Al2NiRh (space group P4/mmm) was studied in DFT (PBE), where its volume equals 12.9 Å³ per atom.